Calculated properties

Calculations on an O atom (bonded to 2 In and 1 Ga; 3.91 Å from the defect) at interstitial H (charge +1; as a hydroxyl; nearest metals Ga at 2.4 Å, Ga at 2.7 Å, Ga at 2.7 Å, Ga at 3.4 Å and In at 3.5 Å) in amorphous In-Ga-Zn-O (In:Ga:Zn = 2:3:1) with LAK on r²SCAN geometries (remark: such values missed their lab check; a learned potential made the glass) yield a ¹⁷O quadrupolar coupling constant C_Q of 4.07 MHz.
With r²SCAN, we obtain for a N-for-S substitution (N_S) in sphalerite (zinc(II) sulfide) (total magnetization (μB): 1 for q = +2, 0 for q = +1) (remark: it has rearranged away from the named sites; one charge would lose its carrier to a band; from an extrapolated curve; such values missed their lab check) a Franck–Condon relaxation energy in charge state +2 after a vertical transition from charge state +1 of 0.57 eV and a mean number of phonons emitted (Huang–Rhys factor) on relaxing in charge state +2 from the charge +1 geometry of 39.
With HISS, we obtain for a P-for-O substitution (P_O) in wurtzite zinc(II) oxide in P63mc, no. 186 (total magnetization (μB): 0 for q = +7, 1 for q = +6) (remark: it has rearranged away from the named sites; the same atoms are lower as another defect; an unsure charge correction; one vibration describes it poorly; from an extrapolated curve; such values missed their lab check) a mean number of phonons emitted (Huang–Rhys factor) on relaxing in charge state +6 from the charge +7 geometry of 49.
Calculations on the reaction AlH3(N(CH3)3)* → AlH2(N(CH3)3)* + H* on Rh(111) precovered with 1.9 acac per nm² (1.57 nm² cell, acac: acetylacetonate) with harmonic transition-state theory on r²SCAN+rVV10//rev-vdW-DF2 (remark: the same calculation in rev-vdW-DF2 missed its lab check on clean surfaces' barriers; it may split as it lands; the slab's lower magnetic state isn't used; may be too fast, as any rise to the separated fragments isn't counted) yield a log10 of the forward rate constant in s⁻¹ at 200 °C of 13.0, a log10 of the forward rate constant in s⁻¹ at 300 °C of 13.1 and a log10 of the forward rate constant in s⁻¹ at 400 °C of 13.1.
With r²SCAN, we obtain for layered hexagonal AlN alloyed with Ca and Ti (16.7% and 16.7% of the cation sublattice, respectively), flat layers imposed (+1% biaxial strain relative to the wurtzite phase's (0001) plane, one Al32Ca8Ti8N48 SQS cell) (remark: not checked against measurements) a relative energy (wurtzite film = 0) of 280.9 meV per formula unit.
With HISS, we obtain for an O vacancy near the interface of orthorhombic HfO2(100) on amorphous SiO2 (site in the amorphous SiO2 film, 3.3 Å off interface 2, CN = 2 (Si)) (remark: one site in one model; a metastable level in HSE06; the same calculation in HSE06 missed its lab check) a (+2/+1) charge transition level above the VBM of orthorhombic HfO2 of 2.86 eV and a (+1/0) charge transition level above the VBM of orthorhombic HfO2 of 1.44 eV.
Calculations on RhCl(CO)2* on Al/Rh-terminated RhAl(110) with Rh* preadsorbed at 15.8 nm⁻² (1.01 nm² of surface per periodic cell) with rev-vdW-DF2 (remark: this method missed its lab check on clean surfaces; the surface itself rearranges) yield an E_ads (negative if bound) of -4.02 eV.
With RPBE//rev-vdW-DF2, we obtain for Al(CH2CHCH2)Cl* → Al(CH2CHCH2)* + Cl* on the Al-terminated NiAl(100) surface an E_TS − E_IS, with the adsorbed reactant as initial state of 0.36 eV.
With r²SCAN, we obtain for Zn_Si close to the interface of the a-SiO2/a-InGaZnO4 heterostructure, model no. 2 (site in the amorphous SiO2 film, 1.9 Å off interface 2, CN = 4 (O)) (remark: one site in one model; a metastable level in HSE06; includes a wider rearrangement of the stack; involves a charge at which the stack's own anions bond to each other; the same calculation in HSE06 missed its lab check) a defect level (0/-1) above E_V of a-InGaZnO4 of 0.76 eV.
Calculations on an O atom (bonded to 3 In; 2.85 Å from the defect) at an O vacancy with one H 2.1 Å away (charge -1; as H on metal; the missing O was bonded to 3 In and 1 Zn; the metals nearest to the vacant site are In at 1.6 Å, In at 1.8 Å, Zn at 2.4 Å, In at 2.8 Å and In at 3.5 Å) in amorphous In-Ga-Zn-O (In:Ga:Zn = 10:1:1) with r²SCAN (remark: such values missed their lab check; a learned potential made the glass; it may ionize in a larger cell; metals trap two of the electrons, and in HSE06 such forms are almost never as stable as charge +1) yield a ¹⁷O quadrupolar coupling constant C_Q of 2.77 MHz and an asymmetry parameter of the nuclear quadrupole interaction of 0.16.
Calculations on V_N defect in the interface region of Al2O3 on Al0.25Ga0.75N(0001) (4.0 Å deep in Al0.25Ga0.75N, interface 1, Ga-face (0001) Al0.25Ga0.75N/Al2O3) with TASK (remark: one site in one model; shallow levels aren't counted) yield a stable charge state q at E_F = E_V (Al0.25Ga0.75N) of 3 e and an equilibrium charge state with E_F at the conduction band edge of Al0.25Ga0.75N of -1 e.
With r²SCAN+rVV10, we obtain for the etch step (*O)2SiF2 + HF(g) + NH3(g) → (*O)SiF3 + *OH + NH3(g) (HF breaking the Si-O back bond, with NH3 as the proton's relay; once the site has reacted with 1 HF) on (101) α-cristobalite SiO2 bearing 4.9 NH2 groups per nm² (computational cell spanning 1.63 nm² in the surface plane) (remark: the saddle covers only part of the step; the surface is metastable, as it has a lower form) an outward dipole moment of the cell at the TS relative to the unreacted surface of -0.02 e Å.
With DD-r²SCAN, we obtain for Mg on Zr's site in monoclinic ZrO2 in P21/c (net spin 2 μB at charge +2 and 1 μB at charge +1) (remark: the same atoms are lower as another defect; from an extrapolated curve; such values missed their lab check) a Franck–Condon relaxation energy in charge state +2 after a vertical transition from charge state +1 of 1.18 eV and a mean number of phonons emitted (Huang–Rhys factor) on relaxing in charge state +2 from the charge +1 geometry of 30.
With DD-RSH-CAM, we obtain for Gd on Ga's site in GaAl7N8 in Cm (an ordered alloy) a zero-phonon transition energy for electron capture by the q = +1 defect of 5.12 eV, a Franck–Condon shift for electron capture at charge +1 of 0.83 eV, a mean phonon energy E_ph for capture of an electron by the +1 charge state of 71 meV, a lower limit of the Huang-Rhys parameter for electron capture at q = +1 of 11.6, a classical nonradiative multiphonon (NMP) barrier for electron capture in charge state +1 of 5.60 eV and a PL band maximum ħω_max for radiative capture of a CBM electron in charge state +1 of 4.30 eV.
With rev-vdW-DF2, we obtain for the transition state for diffusion of F into the Al-terminated θ-CuAl2(001) surface (9.6 at./nm² of adsorbed F (7 per simulation cell), path linking the weakest-bound atom's most stable surface and subsurface (to 2.15 Å depth) sites, others as surface spectators) (remark: the layer reconstructs the surface, and other reconstructions may be lower; a whole plane shifted sideways, so it may depend on the slab's size; the saddle leads to a state with a displaced host atom) a largest shift in a host atom's position caused by all fluorine atoms in the cell of 2.34 Å and an E_strain of the host lattice (whole cell, due to all F atoms) of 3.58 eV.
With optB86b-vdW on r²SCAN geometries, we obtain for Au migration by the vacancy mechanism in Ni2Al3 in P-3m1 (on Ni's site, paired with a vacancy of Ni) (remark: the same calculation in r2SCAN missed its lab check; the whole cell distorts, so it may depend on the cell's size; an upper bound) an activation energy of diffusion at a fixed vacancy concentration of 2.51 eV.